We ran r2SCAN on r2SCAN+rVV10 geometries on a C atom (in C11H18OTi; bonded to 3 H and C; one of 5 alike) of the adsorbed product of the step O-H* + O-Ti(C5Me5)(OMe)2* → (O)2Ti(C5Me5)(OMe)* + MeOH (earlier: Ti(C5Me5)(OMe)3 binds at O-H and loses OMe as MeOH) on hydroxylated anatase TiO2(001), with 4.7 terminal OH per nm² (coverage 0.78 per nm²) (remark: the real surface's full reconstruction is left out; the product may have lower forms) and found that its atoms-in-molecules (AIM) charge on C in the ground state is 0.00 e, its QTAIM charge of C in the presence of the core hole, including the hole's charge is -1.14 e, its adsorbate's uptake of Bader electrons in response to core ionisation (overstates the charge transfer) is 0.12 and its full span of initial-state C 1s XPS shifts within the set of like atoms (highest − lowest) is 0.55 eV.

We ran r2SCAN meta-GGA on a complex of scandium replacing silicon and oxygen in an interstitial position in 4H-carborundum (4H polytype, charge -3, on the Si site with 4 C at 1.88 to 1.89 Å, atom: C with 3 Si at 1.79 to 1.86 Å and 1 Sc at 2.17 Å, 2.2 Å from the defect) and found that its QTAIM atomic charge of C in the ground state is -2.64 e and its defect-induced change in the Bader charge on carbon is 0.09 e.

We ran r2SCAN on r2SCAN+rVV10 geometries on a C atom (in C9H15Pt; bonded to 3 C and Pt) of the adsorbed product of the step Pt(MeCp)Me3 → C9H15Pt* + H* (Pt(MeCp)Me3 dissociates at a C-H bond of the ring's methyl) on (2×2)-O_fcc/Pt(111) at θ_O = 0.25 (surface coverage 0.94 nm⁻²) (remark: the program warned about the relaxation's electronic state; the product may have lower forms) and found that its atoms-in-molecules (AIM) charge on C in the ground state is -0.13 e, its QTAIM charge of C in the presence of the core hole, including the hole's charge is -1.19 e and its adsorbate's uptake of Bader electrons in response to core ionisation (overstates the charge transfer) is 0.77.

We ran r2SCAN on r2SCAN+rVV10 geometries on a C atom (in C8H23N2Si; bonded to 2 H, N and C; C-N 1.50 Å, C-C 1.51 Å; one of 2 alike) of reacted SiH2(NEt2)2 (turned into C8H23N2Si (with H from the slab, on Ru)) on Ru(0001), with a full layer of H in fcc hollows (coverage 0.63 per nm²) (remark: other products may be lower) and found that its atoms-in-molecules (AIM) charge on C in the ground state is 0.26 e, its QTAIM charge of C in the presence of the core hole, including the hole's charge is -0.79 e, its adsorbate's uptake of Bader electrons in response to core ionisation (overstates the charge transfer) is 0.44 and its full span of initial-state C 1s XPS shifts within the set of like atoms (highest − lowest) is 0.18 eV.